{"formula": "SnYN2", "sg": "R-3m", "xc": "r²SCAN", "lowest zone-centre optic mode frequency (negative when imaginary) [cm^-1]": 31.34}
{"formula": "Al2Mg6N", "sg": "Fm-3m", "case": "constrained to the Mg6In2N lattice", "xc": "r²SCAN", "lowest zone-centre optic mode frequency (negative when imaginary) [cm^-1]": 106.0}